DFT results

Compound	Space group	Case	Method	Remark	Result
Bi2GaMgPd8Mn4	C2/m	-	r²SCAN	-	magnetic moment per atom 1.14 μB per atom
SnMg3Si2O8	C2/m	-2% (100) biaxial strain	HSE	-	distance from O to its farthest first-shell neighbor 1.657 Å; εzz (z normal to the (100) plane) 3.101 %
TaY6O12	R-3	-	MACE-MPA-0 (machine-learned potential)	-	softest optical mode frequency at q = 0 (negative if unstable) 102.9 cm⁻¹
Zn2Hg4MgS7	Imm2	-	SG4	-	me* 0.07 mₑ
SnGe4SeTe4	I4/mmm	-	HSE	-	theoretical direct gap Eg,dir 0.424 eV
WPdSi	Pnma	-	MACE-MPA-0 (machine-learned potential)	doubtful: it relaxed to a cell whose proportions differ from the given one's by over 8%	volume 13.9 A^3/atom
Pd2SiS6	C2/m	-	r²SCAN+D3(BJ)	-	me* 0.77 mₑ
Sr2FeTaO6	P4/mmm	-	TPSS	-	magnetic moment per atom 0.39 μB per atom